{"formula": "LaAuZn2In", "sg": "F222", "xc": "SevenNet-0 (machine-learned potential)", "volume [Å³/atom]": 22}